DFT results

| formula | symmetry | functional | stiffness matrix element C44 [GPa] | stiffness matrix element C55 [GPa] | stiffness matrix element C66 [GPa] | stiffness matrix element C15 [GPa] | stiffness matrix element C25 [GPa] | stiffness matrix element C35 [GPa] |
|---|---|---|---|---|---|---|---|---|
| molybdenum diarsenide (MoAs2) | C2/m, no. 12 | r2SCAN | 103 | 93.4 | 90.9 | -7.4 | -2.3 | 10.7 |